crystal  system  functional  remark  result
reaction Ir(EtCp)(cod)* → Ir(cyclo[CCH2CH2CHCHCH2CH2CH])(EtCp)* + H* on Ir(111) precovered with 0.6 (EtCp) per nm²  1.61 nm² cell, cod: 1,5-cyclooctadiene  harmonic transition-state theory on rev-vdW-DF2  this method missed its lab check on clean surfaces' barriers; may be too fast, as any rise to the separated fragments isn't counted  log10(k_f/s⁻¹) at 200 °C 8.3; log10(k_f/s⁻¹) at 300 °C 9.1; log10(k_f/s⁻¹) at 400 °C 9.7
the reaction Rh(CH3C(O)CHC(CH2)O)(cod)* → Rh(cod)* + CH3C(O)CHC(CH2)O* on Rh(211)  cod: 1,5-cyclooctadiene  harmonic transition-state theory on RPBE//rev-vdW-DF2  -  log10(k_f/s⁻¹) at 200 °C 5.1; log10(k_f/s⁻¹) at 300 °C 6.5; log10(k_f/s⁻¹) at 400 °C 7.5; log10 k_b (s⁻¹ per site, unit coverages) at 300 °C -2.0